| crystal | space group | case | functional | remark | result |
|---|---|---|---|---|---|
| Hf3S2Se2Te2 | P3m1 | - | r2SCAN+D3(BJ) | - | volume 26 Å³/atom |
| NbMo3S8 | Imm2 | - | GFN1-xTB (tight binding) | - | density of states within about 0.4 eV of the Fermi level 0.379 states/eV per atom |
| ZrTa<sub>2</sub>Al<sub>4</sub> | I4/mmm | - | SevenNet-0 (machine-learned potential) | - | shear modulus (Hill average) 21.96 GPa; Young's modulus (Hill average) 62.36 GPa; elastic constant C11 181.3 GPa; elastic constant C12 126.0 GPa; elastic constant C13 101.5 GPa; elastic constant C33 157.9 GPa |
| TiNb4Mo | F-43m | - | LDA | - | density of states within about 0.2 eV of the Fermi level 1.121 states/eV per atom |
| MgGeO3 | P21/m | +3% uniaxial strain along [010], other dimensions held | HSE06+D3 | doubtful | hole mass (harmonic mean over directions) 2.860 m_e |
| Ta<sub>3</sub>VO<sub>8</sub> | I-42m | - | r2SCAN+D3(BJ)-ATM | - | magnetic moment 0.3 μB/atom |
| LuC2 | C2/m | - | r²SCAN | - | volume 12 Å³/atom |
| Fr<sub>2</sub>CuCl<sub>5</sub> | P4/mmm | -1.5% biaxial strain in the (001) plane | r²SCAN | - | strain normal to the (001) plane 1.344 % |
| Fe<sub>2</sub>Ru<sub>9</sub>Cu | P4/mmm | - | PBEsol | - | density of states within about 0.4 eV of the Fermi level 1.153 states/eV per atom; spin polarisation near the Fermi level -4.25 %; largest spin moment on one atom 1.181 μB |
| C6H14O5 | C2 | - | HSE06+D3(BJ) | - | lowest optical phonon at the zone centre (negative if imaginary) 80.43 cm⁻¹ |
| NiGa<sub>4</sub> | P3<sub>1</sub>21 | - | HSE06 | - | volume 16 Å³/atom |
| Au<sub>3</sub>Ag<sub>4</sub> | Immm | +2.25% uniaxial strain along [100], other dimensions held | PBEsol | - | density of states within about 0.2 eV of the Fermi level 0.258 states/eV per atom; energy relative to the unstrained cell 4.352 meV/atom; uniaxial stress, positive in tension 3.741 GPa |
| Pt<sub>5</sub>TiGe<sub>3</sub> | Amm2 | - | PET-OMat-S (machine-learned potential) | - | lowest optical phonon at the zone centre (negative if imaginary) 48.66 cm⁻¹ |
| B1 CdO | - | +0.75% uniaxial strain along [001] | LDA | - | lowest optical phonon at the zone centre (negative if imaginary) 246.1 cm⁻¹ |
| BaZrP<sub>2</sub> | R-3m | - | PBEsol | - | lowest optical phonon at the zone centre (negative if imaginary) 102.5 cm⁻¹ |
| InAl<sub>3</sub>BSb<sub>5</sub> | R3m | - | PET-MAD-S 1.6 (machine-learned potential) | - | elastic constant C44 25.56 GPa; Poisson's ratio (Hill average) 0.271; Vickers hardness (empirical estimate) 4.343 GPa; longitudinal speed of sound in a polycrystal 4.370 km/s; transverse speed of sound in a polycrystal 2.449 km/s; elastic Debye temperature 266.5 K |